Computed values

With r2SCAN+rVV10 on r2SCAN geometries, we obtain for an extra Ga atom in amorphous SiO2 (charge +1, mean over cells) (remark: the same calculation in r2SCAN missed its lab check; a learned potential made the glass) a migration barrier over 10 Å from the lowest-energy site of 0.60 eV.
With r2SCAN meta-GGA, we obtain for an O atom (bonded to 3 In and 1 Zn; 2.57 Å from the defect) at an O vacancy holding one H (charge +1; as H on metal; the missing O was bonded to 3 In and 1 Zn; nearest metals Zn at 1.9 Å, In at 2.1 Å, In at 2.2 Å, In at 2.4 Å and In at 3.6 Å) in amorphous In-Ga-Zn oxide (In:Ga:Zn = 4:1:1) (remark: not checked against measurements; a learned potential made the glass; without the cell's charged background, about 0.2 eV higher per unit of positive charge; with the core hole its sign may differ) an O 1s binding energy shift without final-state effects, relative to the O average in the defect-free film of 0.19 eV and an initial-state oxygen 1s core-electron binding energy minus that of the same atom without the defect of 0.35 eV.
With rev-vdW-DF2, we obtain for Ru(acac)3(ad) + O(ad) → Ru(CH$_{3}$C(O)CHC(CH$_{2}$)O)(acac)2(ad) + OH(ad) at the ruthenium (10$\bar{1}$5) surface (acac: acetylacetonate) a C-H bond length in the transition state (breaking bond) of 1.44 Å, a H-O bond length in the transition state (forming bond) of 1.34 Å, a ν$_{imag}$ of the transition state (magnitude, slab frozen) of 1609 cm⁻¹, a total net Bader charge of the adsorbed species in the TS geometry of -2.22 e and a ZPE(TS) − ZPE(reactant state) of -0.26 eV.
Calculations on SiH$_{2}$I$_{2}$ on the Si/Ti-terminated C54 TiSi$_{2}$(131) surface (a < b < c setting) with rev-vdW-DF2 (remark: this method missed its lab check on binding energies; an adsorbate has partly split; some starts fell apart, so it may be short-lived) yield an adsorption Gibbs free energy ΔG$_{ads}$(T, p) at T = 200 °C and p = 10 Pa, harmonic approximation of -0.99 eV, an adsorption Gibbs free energy ΔG$_{ads}$(T, p) at T = 300 °C and p = 10 Pa, harmonic approximation of -0.72 eV and an adsorption Gibbs free energy ΔG$_{ads}$(T, p) at T = 400 °C and p = 10 Pa, harmonic approximation of -0.46 eV.
With r2SCAN+rVV10, we obtain for the etch step (*Si)GeH2Cl + HCl(g) → *SiH + GeH2Cl2(g) (HCl breaking the last Ge-Si back bond) on (111) surface of silicon with every outermost atom terminated by a single hydrogen atom (1.15 nm² slab model) (remark: its k-points omit Γ, so the gap may be too wide) a HOMO level of the slab before the etch step (E$_{vac}$ = 0) of -5.34 eV, a lowest unoccupied level of the slab relative to the vacuum level before reaction of -3.91 eV and a vacuum-referenced energy of the slab's highest occupied state after reaction and desorption of any volatile product of -5.05 eV.
With r2SCAN+rVV10, we obtain for O atom adsorbed on bare TiC(100) (0.82 adsorbates per nm²) (remark: this method missed its lab check) an adsorption energy, negative when adsorption is favourable of -5.34 eV and an E(adsorbate/surface) − E(surface) − ½E(O$_{2}$) of -2.51 eV.
Calculations on HCOOH* → HCOO* + H* on Mo(110) with harmonic transition-state theory on RPBE//rev-vdW-DF2 yield a base-10 logarithm of the forward reaction rate constant in s⁻¹ at 200 °C of 8.5, a base-10 logarithm of the forward reaction rate constant in s⁻¹ at 300 °C of 9.3, a base-10 logarithm of the forward reaction rate constant in s⁻¹ at 400 °C of 9.9, a log10 of the site-normalized backward rate constant in s⁻¹ at unit coverages, 300 °C of -0.9 and a log10 of the probability of reaction per surface impingement from the gas at 300 °C of -2.8.
With PBEsol on rescaled r2SCAN geometries (VASP), we obtain for carbon replacing nitrogen at the intrinsic stacking fault on the (111) plane in AlN (F$\bar{4}$3m) (in the q = -1 charge state) (remark: not checked against measurements; uncertain by about 0.02 eV from the potential step across the fault) a dopant segregation energy at the site closest to the fault plane, taken from the side of the polar fault with the lower dopant energy, negative values meaning segregation is favored of 0.248 eV and a dopant segregation energy at the most favorable site near the fault, taken from the side of the polar fault with the lower dopant energy, negative values meaning segregation is favored of 0.009 eV.
Calculations on an O vacancy near the interface of amorphous HfO2 on monolayer WSe2 (4.2 Å into the amorphous HfO2 from interface 2, at a site bonded to 3 Hf) with r2SCAN+rVV10 (remark: one site in one model; one charge is only metastable; a nearby site is lower; a lower state of another sort isn't counted; a lower structure may be missing; the same calculation in HSE06 missed its lab check) yield a +2/+1 transition energy above the valence-band top of single-layer WSe$_{2}$ of 1.71 eV.
Calculations on As-site C at the 90° Ga-core Shockley partial in GaAs (F$\bar{4}$3m) (Burgers vector 1/6⟨112⟩, line along ⟨110⟩, glide plane (111), core structure: glide set, with the double-period reconstruction, one defect per 16.0 Å of line) with HSE06 on r2SCAN geometries (remark: not checked against measurements) yield a most stable charge state at the dislocation core with the Fermi level at mid-gap of 1 e and a most stable charge state in the bulk with the Fermi level at mid-gap of -1 e.
Calculations on the reaction Si-N + HF → Si-F + H-N of one molecule with one Si-N bond in Si$_{4}$O$_{5}$N$_{2}$ (amorphous) (molecule alongside, prior to cleavage of one 1.62 Å bond selected for a low saddle-point energy, between the attacked Si (bonded to 3 N, 1 O) and the leaving N (bonded to 2 Si, bond angle 142°)) with r2SCAN+rVV10 (remark: a learned potential made the glass) yield a Si···N separation of the attacked centre and the leaving atom of 1.64 Å, an internuclear distance r between the attacked silicon and the fluorine of the attacking molecule of 4.05 Å, a distance between the F of the molecule and the transferred H of 0.97 Å and a leaving N–transferred H separation of 1.71 Å.
Calculations on an O atom (bonded to 1 Si at 1.63 Å and 1 Zr at 2.02 Å with an angle of 164°; at the interface) in a stack of orthorhombic Hf$_{0.5}$Zr$_{0.5}$O$_{2}$(100)/amorphous SiO$_{2}$ stack with r2SCAN ΔSCF on HSE06 geometries (remark: atoms' shifts narrowly missed their lab check; one small model of the interface; the alloy is an ordered stand-in) yield a ΔBE(O 1s) vs. the o-Hf$_{0.5}$Zr$_{0.5}$O$_{2}$ interior mean of 0.45 eV.
With scalar-relativistic r2SCAN, we obtain for an isolated pair of neutral O atoms (lowest electronic state found, the interaction energy over the bare nuclei's repulsion) (remark: not checked against measurements) a Coulomb screening factor for atoms 0.07 Å apart of 0.639, a Coulomb screening factor for atoms 0.1 Å apart of 0.545, a Coulomb screening factor for atoms 0.125 Å apart of 0.478, a Coulomb screening factor for atoms 0.15 Å apart of 0.420, a Coulomb screening factor for atoms 0.2 Å apart of 0.331 and a Coulomb screening factor for atoms 0.25 Å apart of 0.270.
With r2SCAN-D4//ωB97X-D3(BJ), we obtain for the gas-phase ion-pair formation e⁻ + SH(OiPr) → SH⁻ + OiPr⁺ (rearranged) + e⁻ (remark: not checked against measurements) a thermochemical onset at 0 K of 5.87 eV.
With harmonic transition-state theory on optB88-vdW//rev-vdW-DF2, we obtain for the reaction SiHCH$_{2}$CHCH$_{2}$* → CH$_{2}$CHCH$_{2}$* + SiH* on Si-terminated IrSi(011) (axes b < a < c) (remark: the same calculation in rev-vdW-DF2 missed its lab check on barriers) a base-10 logarithm of the forward reaction rate constant in s⁻¹ at 200 °C of 8.6, a base-10 logarithm of the forward reaction rate constant in s⁻¹ at 300 °C of 9.6, a base-10 logarithm of the forward reaction rate constant in s⁻¹ at 400 °C of 10.3 and a log10 of the site-normalized backward rate constant in s⁻¹ at unit coverages, 300 °C of 9.7.
Calculations on the reaction B-O + HF → B-F + H-O of one molecule with one B-O bond in borosilicate glass with four B to 15 Si (modelled as Si30B8O72) (mean over 3 typical bonds) with r2SCAN+rVV10 (remark: this method missed its lab check on reaction energies; the glass is a bond-switching model; at some sites the attacked bond doesn't fully break) yield an E(product) − E(empty glass) − E(free molecule) of -0.34 eV.
Calculations on an O vacancy with added H near the interface of amorphous Al2O3 on amorphous InGaZnO4 (2.4 Å into the amorphous InGaZnO4 from interface 1) with HSE06 hybrid DFT (remark: one site in one model; one charge is only metastable; the passivant doesn't stay bonded at the defect; a nearby site is lower; a lower state of another sort isn't counted; includes a wider rearrangement of the stack; its depth differs with its charge; this method missed its lab check) yield a +3/+2 trap level above the valence band edge of amorphous InGaZnO$_{4}$ of 4.73 eV.
With r2SCAN on r2SCAN+rVV10 geometries, we obtain for a C atom (in C12H33HfN4; bonded to 2 H, N and C; C-N 1.48 Å, C-C 1.52 Å) of reacted Hf(NEtMe)4 (turned into C12H33HfN4 (with H from the slab, on O)) on Al$_{2}$O$_{3}$ (amorphous, 7.2 surface OH per nm²) (adsorbate coverage of 0.45 per nm²) (remark: one small patch, and a learned potential made the glass; the surface is metastable, as it has a lower form; other products may be lower) a net Bader charge of the carbon atom in the ground state of 0.33 e, a Bader charge of C with the core hole (hole charge included) of -0.77 e and a core-hole-induced increase in the adsorbate's Bader electron count (overestimates CT) of 0.08.
Calculations on O vacancy with 2 added H atoms near the amorphous Al$_{2}$O$_{3}$/amorphous InGa$_{3}$Zn$_{2}$O$_{8}$ interface (at a depth of 0.3 Å in amorphous InGa$_{3}$Zn$_{2}$O$_{8}$ from interface 1) with HSE06 hybrid DFT (remark: one site in one model; the passivant doesn't stay bonded at the defect; its depth differs with its charge) yield a spin-only total magnetic moment of the supercell, charge state +4 of 0.00 Bohr magnetons.
With B3LYP-D4/C-PCM, we obtain for the first intermediate in the aqueous cleavage of the Si-F bond of Si(OSiH3)3-F (a cluster model of fluorinated SiO2) by water (helped by F⁻) (3 further explicit waters, etchant at 1 mol/L, associative path; at this point: adduct) a length of the Si–F bond to the leaving group of 1.736 Å.
Calculations on an H atom (neighbours Zn at 1.66 Å (which has 3 O), Zn at 1.77 Å (2 O), In at 2.31 Å (4 O); nearest O at 2.69 and 2.71 Å) at an O vacancy holding one H (charge -1; as H on metal; the missing O was bonded to 2 In and 2 Zn; nearest metals Zn at 1.5 Å, Zn at 2.1 Å, In at 2.5 Å, In at 2.5 Å and In at 2.9 Å) in amorphous In-Ga-Zn-O (In:Ga:Zn = 2:1:1) with LAK on r2SCAN geometries (remark: such values missed their lab check, which had only other elements; a learned potential made the glass; it may ionize in a larger cell; metals trap two of the electrons, and in HSE06 such forms are almost never as stable as charge +1; includes a lasting rearrangement of the glass) yield a NQCC C_Q for ²H of 0.048 MHz and an electric-field-gradient (EFG) asymmetry η of 0.79.
Calculations on the reaction P-O + HF → P-F + H-O of one molecule with one P-O bond in BPSG with an atomic ratio B:P:Si = 3:2:14 (modeled as Si$_{28}$B$_{6}$P$_{4}$O$_{75}$) (one site chosen for a low-lying TS, bond length 1.56 Å, attacked P neighbors: 4 O, leaving O neighbors: 1 P + 1 Si, P–O–Si angle: 147°) with transition-state theory on r2SCAN+rVV10 (remark: not checked against measurements; the glass is a bond-switching model; other bonds change too; the highest of 3 saddles; the H passes by way of another atom; a higher saddle may lie on the way; no tunnelling or back reaction) yield a pre-exponential factor including the ZPE term at 25 °C (log10 of the value in s⁻¹) of 12.9, a common logarithm of the rate constant in s⁻¹ at T = 400 °C, given a molecule neighboring the bond of 6.7, a log10 per-bond rate (s⁻¹, equilibrated with 1 bar of gas, 400 °C) of 2.2, a pre-exponential factor including the ZPE term at 400 °C (log10 of the value in s⁻¹) of 12.6, a common logarithm of the rate constant in s⁻¹ at T = 900 °C, given a molecule neighboring the bond of 9.1 and a log10 per-bond rate (s⁻¹, equilibrated with 1 bar of gas, 900 °C) of 3.5.
Calculations on AuCu3-type Pt$_{3}$Y with r2SCAN + Boltzmann transport with electron-phonon scattering (remark: this method missed its lab check on Hall coefficients for a constant mean free path) yield an ordinary Hall coefficient R$_{0}$ in the weak-field limit at 295 K (negative for electron-like carriers) of 2.59 ×10⁻¹⁰ m³/C and a 295 K carrier Hall mobility (phonon scattering only) of 18 cm² V⁻¹ s⁻¹.
With ωB97X-D3(BJ), we obtain for the product complex of the gas-phase reaction WCl5 + Si(OCH3)(OSiH3)3 → W(OSi(OSiH3)3)Cl4 + CH3Cl (doublet; second reactant: a molecular model of a methoxy group; surface modeled: silica) an entropy relative to the separated reactants at 298 K and 1 bar of -214.5 J/(mol K), a net charge of the first reactant fragment from Hirshfeld population analysis of 0.06 e and a total spin population on the atoms of the first reactant of 1.00.